Computed values

Task: estimate the r2SCAN with half a core hole result for an O atom (neighbours Ga at 1.81 Å (which has 4 O), Ga at 1.82 Å (4 O), Zn at 2.03 Å (5 O)) in amorphous oxide with a metal composition of In:Ga:Zn = 1:4:1 (melt-quench model no. 3, without defects, 1 eV smearing, energy calibration from the experimental ZnO peak position) (remark: not checked against measurements; a learned potential made the glass).
Answer: O K-edge absorption intensity at the top of peak 1 of 2 (as a cross section) 1.36 Mb and O K-edge absorption cross section at the 2nd of 2 peaks 0.84 Mb

Task: estimate the HSE06 result for the (S(C)–V(C)) defect complex in diamond (carbon) (charge -1, spin 1/2, about D3d symmetry, nucleus: S with 6 C at 1.97 Å, part of the defect and with the most spin).
Answer: quadrupole coupling constant (QCC) eQV_zz/h for sulfur-33 -13.4 MHz, η 0.00, Voronoi spin population of the atom 0.165 electrons, s contribution to the site's PAW-sphere spin magnetisation 0.192 electrons, p contribution to the site's PAW-sphere spin magnetisation -0.010 electrons and atomic d spin population ρ_d (PAW sphere) 0.007 electrons

Task: estimate the r²SCAN result for a Ga atom (bonded to 4 O; 3.95 Å from the defect) at an O vacancy (charge 0; the missing O was bonded to 2 In, 1 Ga and 1 Zn; nearest metals Zn at 1.7 Å, Ga at 2.0 Å, In at 2.4 Å, In at 2.6 Å and Ga at 3.2 Å) in amorphous oxide with a metal composition of In:Ga:Zn = 4:1:1 (remark: not checked against measurements; a learned potential made the glass; with the core hole its sign may differ).
Answer: initial-state ΔBE(Ga 1s) vs. the Ga mean in the defect-free film 0.02 eV and Ga 1s binding energy shift in the initial-state approximation, relative to the same atom without the defect 0.15 eV

Task: estimate the RPBE result for the Co monomer on Ru(0001) with a quarter of the first-layer atoms replaced by Cu (remark: not checked against measurements; the added element's arrangement is assumed).
Answer: hopping barrier along the easiest diffusion direction 0.692 eV

Task: estimate the B3LYP-D4/C-PCM result for the seventh intermediate in the aqueous cleavage of the Si-O bond of Si(NH2)2(OH)-OSiH3 (a cluster model of silicon oxynitride) by H3PO4 with H3O⁺ (3 further explicit waters, etchant at 1 mol/L, its parts already together, associative path; at this point: adduct).
Answer: r(Si–O_leaving) 1.877 Å

Task: estimate the spin-polarized r2SCAN+rVV10 on geometries relaxed without spin result for a shorted capacitor of tetragonal (P4mm) KNbO3 (001) between Ir-ended IrAl(001) electrodes (16 cation planes thick, ending in NbO2 below and KO above, CsCl-type IrAl strained to fit the film, abrupt single-domain model, polarized toward the top interface, reached by spontaneous reversal from the opposite polarity) (remark: the same calculation in HSE06 missed its lab check; the electrode is strained by up to 6.1%; sensitive to the k-mesh; carriers spilled into the film in r2SCAN+rVV10, so barriers and fields reflect a pinned band edge, not the interface).
Answer: electron Schottky barrier height with polarization pointing away from the interface 0.12 eV, electron SBH at the interface on the head side of the polarization vector -0.28 eV, Φ_p (P pointing away from the interface) 1.86 eV and Φ_p (P pointing toward the interface) 2.26 eV

Q: What does r²SCAN give for Ca in bcc Mo at the Σ = 3 symmetric tilt boundary, GB plane (111), rotation axis [1-10] (replacing Mo at the most compressed boundary site, coverage of one solute atom per 0.69 nm²) (remark: this method missed its lab check)?
A: The E_seg relative to a substitutional site in bulk Mo (negative if bound) is 0.36 eV.

Q: What does r2SCAN+rVV10 give for the etch step (*Ge)GeBr3 + HCl(g) → *GeH + GeBr3Cl(g) (HCl breaking the last Ge-Ge back bond; once the site has reacted with 2 Br2) on Ge(100)-(2×1):Br with one Br per dimer atom (1.28 nm² surface cell) (remark: not checked against measurements; includes the strain of a crowded layer)?
A: The binding energy of the reactant to the surface (negative if bound) is -0.19 eV.

Task: estimate the r2SCAN+rVV10 result for (Ga, V)-codoped t-ZrO2 (P42/nmc) with dopants on 9.38% and 9.38% of cation sites, respectively (zero stress, one Zr26Ga3V3O64 special quasirandom structure (SQS)) (remark: the tetragonal cell is distorted, and is tetragonal only on average).
Answer: mean Bader charge on Ga atoms 2.00 e, mean Bader charge on Zr atoms 2.69 e, mean Bader charge on V atoms 2.36 e and mean Bader charge on O atoms -1.30 e

Task: estimate the result of a mean-field microkinetic model on r2SCAN+rVV10//rev-vdW-DF2 (worse than guessing on published processes) for thermal ALD of TaN on N-terminated ε-TaN(10-11) from Ta(N(CH3)2)5, then H2, then NH3 (doses: 10 Pa for 2 s then 100 Pa for 10 s then 100 Pa for 10 s, with 5 s purges) (remark: this model missed its lab check; the model lacks some of a nitride's states, so a lack of growth may be false; the model has no sink for the precursor's carbon, so any that stays limits growth; self-limited growth, off the film's composition; the amount may depend on the film's assumed reach).
Answer: net number of N atoms deposited per unit area per cycle at 400 °C 1.1 atoms/nm² and net number of Ta atoms deposited per unit area per cycle at 400 °C 0.75 atoms/nm²

Task: estimate the r2SCAN with semicore states result for an O atom (bonded to 3 Ga at 1.86 to 1.87 Å) in amorphous oxide with a metal composition of In:Ga:Zn = 3:2:1 (sample 5, generated by quenching, no defect introduced) (remark: such values missed their lab check; a learned potential made the glass).
Answer: ¹⁷O quadrupole coupling constant (C_Q) 5.65 MHz

Q: What does r2SCAN+rVV10 give for a Hf atom (in a molecule with no bond to the surface; bonded to 3 N and 5 C) of intact adsorbed HfCp(NMe2)3 on TMS-functionalized α-cristobalite SiO2(101) with 2.4 O-TMS and 2.4 OH per nm² (adsorbate coverage of 0.61 per nm²) (remark: one of several forms of this termination)?
A: The Hf-N bond length (min) is 2.04 Å, the maximum Hf–N bond length is 2.07 Å, the Hf-C bond length (min) is 2.48 Å, the maximum Hf–C bond length is 2.57 Å and the vertical offset Δz from the highest non-H atom of the pre-adsorption surface is 2.0 Å.

Q: What does r²SCAN give for an O atom (bonded to 2 In and 2 Zn; to 2 In and 1 Zn without the defect; 3.36 Å from the defect) at interstitial H (charge +1; as a hydroxyl; nearest metals Zn at 2.4 Å, Zn at 2.4 Å, Zn at 2.5 Å, Zn at 2.5 Å and In at 3.0 Å) in a-InZnO (In:Zn = 1:3) (remark: not checked against measurements; a learned potential made the glass; includes a lasting rearrangement of the glass; without the cell's charged background, about 0.2 eV higher per unit of positive charge; with the core hole its sign may differ)?
A: The initial-state ΔBE(O 1s) vs. the O mean in the defect-free film is 0.03 eV and the O 1s binding energy shift in the initial-state approximation, relative to the same atom without the defect is 0.27 eV.

Task: estimate the r2SCAN on r2SCAN+rVV10 geometries result for S-substituted 2H-WSe2 (P63/mmc, 1% of Se replaced, N_S = 3.2×10²⁰ cm⁻³) (bulk layered compound, periodic impurities in the neutral charge state, lattice vectors from r2SCAN+rVV10 before doping, SOC off) (remark: not checked against measurements).
Answer: doping-induced valence band edge shift (aligned at the host cores) 0.004 eV, band-unfolding weight of the VBM state 100 %, S contribution to the valence band maximum 0.4 %, shift of the conduction band minimum on doping, referenced to the host atomic cores 0.004 eV, fraction of spectral weight preserved at the conduction band edge 100 % and CBM weight on S 0.2 %

Q: What does RPBE on r2SCAN geometries give for the recoil ejection of NH3 from the surface of H/TiN(100) at a coverage of 11.2 atoms/nm² on the initially bare surface (NH3 with 1 N-Ti bond to the surface given a translational kick straight out along the normal, its N starting 0.49 Å under the highest atom, in a 0.71 nm² cell at 0 K) (remark: not checked against measurements)?
A: The frozen-geometry removal energy E_rem of neutral NH3 is 0.68 eV.

Q: What does harmonic transition-state theory on optB88-vdW//rev-vdW-DF2 give for the reaction NiCp2* → Ni(Cp)* + (Cp)* on Ni/Si-terminated NiSi(111) precovered with 3.9 I per nm² (surface cell area 1.54 nm²) (remark: the same calculation in rev-vdW-DF2 missed its lab check on clean surfaces' barriers; the layer rearranges into a higher form than its reference, and a lower one may exist; any barrier to entering the layer is left out; DFT didn't follow the whole path; may be too fast, as any rise to the separated fragments isn't counted)?
A: The log10 of the probability of reaction per impinging gas molecule at 300 °C, provided the layer does not block it is -3.6.

Task: estimate the transition-state theory on RPBE with r2SCAN+rVV10's prefactor result for an individual Rh atom on the (100) surface of W (remark: the same calculation in r2SCAN+rVV10 missed its lab check on barriers).
Answer: per-path rate constant for hopping in the lowest-barrier direction at 25 °C 0.011 s⁻¹, per-path rate constant for hopping in the lowest-barrier direction at 100 °C 8.0 s⁻¹, per-path rate constant for hopping in the lowest-barrier direction at 250 °C 15000 s⁻¹ and per-path rate constant for hopping in the lowest-barrier direction at 400 °C 940000 s⁻¹

Q: What does r²SCAN give for the (V(Sr)–H(i)) defect complex in antiferrodistortive strontium titanium trioxide (charge -1, Cs symmetry, local vibrational mode: the highest of 2, mainly a stretch of O-H) (remark: the perfect host has unstable modes in r2SCAN)?
A: The anharmonic fundamental wavenumber without mode coupling is 3565 1/cm, the anharmonic wavenumber of the first overtone is 6975 1/cm, the anharmonic fundamental frequency with H replaced by D is 2624 1/cm, the ν(H)/ν(D) (anharmonic) is 1.359 and the percentage change in wavenumber from harmonic to anharmonic is -4.1 %.

Q: What does HSE06 give for the (Mg(Si)–Mg(Si)) defect complex in 4H-carborundum [P63mc, no. 186] (4H polytype, charge -1, spin 3/2, on the hexagonal site of Si and the quasi-cubic site of Si, about C1 symmetry, nucleus: C with 2 Si at 1.80 Å and 2 Mg at 2.07 to 2.09 Å, with the most spin)?
A: The ¹³C isotropic hyperfine parameter a_iso is 16.0 MHz, the ¹³C anisotropic hyperfine parameter b (A∥ = a + 2b) is 17.8 MHz, the Voronoi spin population of the atom is 0.642 electrons, the s contribution to the site's PAW-sphere spin magnetisation is 0.018 electrons and the p contribution to the site's PAW-sphere spin magnetisation is 0.341 electrons.

Task: estimate the HSE06 result for the point defect Mn(Si) in zincblende SiGe (an ordered alloy, charge -2, spin 5/2, about Td symmetry, nucleus: Si with 4 Ge at 2.37 to 2.41 Å, 3.94 Å from the atom with the most spin, mean of 12 alike) (remark: the isotropic part lacks core polarization).
Answer: isotropic hyperfine constant a(²⁹Si) -4.56 MHz and anisotropic part b of the silicon-29 hyperfine interaction (where A∥ = a + 2b) -0.37 MHz

Q: What does PBEsol on HSE06 geometries give for the (N(O)–Zn(Ga)) defect complex in monoclinic gallium sesquioxide (charge +2, spin 1, on the Ga site with 4 O at a mean 1.84 Å and the O site with 3 Ga at a mean 1.91 Å, about C1 symmetry, nucleus: O with 1 N at 1.27 Å and 1 Ga at 2.05 Å, 1.27 Å from the atom with the most spin) (remark: the ground state is unsure)?
A: The ¹⁷O hyperfine coupling (A_xx + A_yy + A_zz)/3 is -8.99 MHz, the anisotropic ¹⁷O hyperfine coupling constant b (A∥ = a + 2b) is 18.5 MHz, the e²qQ/h for ¹⁷O is -7.74 MHz and the Voronoi spin population of the atom is 0.432 electrons.

Q: What does r2SCAN+rVV10 give for the band of the Mo-O stretch of O bonded to two Cu and Mo (one mode per cell) at the reacting site after the step MoO2Cl2 → MoO2Cl* + Cl* on clean Cu(110) surface (cell area 1.1 nm²) (remark: not checked against measurements; the product may have lower forms)?
A: The IR band intensity per simulation cell (electric field along the surface normal) is 1.6 km/mol.

Task: estimate the r2SCAN with a full core hole result for an O atom (neighbours Ga at 1.82 Å (which has 4 O), Ga at 1.86 Å (5 O), Ga at 2.10 Å (5 O); 2.21 Å from the defect) at an O vacancy (charge +2; the missing O was bonded to 3 Ga; nearest metals Ga at 2.0 Å, Ga at 2.0 Å, Ga at 2.3 Å, Ga at 2.8 Å and Ga at 3.0 Å) in a-InGaO (In:Ga = 1:5) (1 eV smearing, energy calibration from the experimental ZnO peak position) (remark: not checked against measurements; a learned potential made the glass).
Answer: O K-edge absorption intensity at the top of peak 1 of 3 (as a cross section) 0.97 Mb, O K-edge absorption cross section at the 2nd of 3 peaks 0.96 Mb and absolute height of the 3rd of 3 oxygen K-edge absorption peaks 0.48 Mb

Q: What does r2SCAN with semicore states give for an O atom (bonded to 4 In at 2.15 to 2.33 Å) in amorphous In2O3 (defect-free, quenched sample 5) (remark: such values missed their lab check; a learned potential made the glass)?
A: The ¹⁷O quadrupole coupling constant (C_Q) is -2.00 MHz.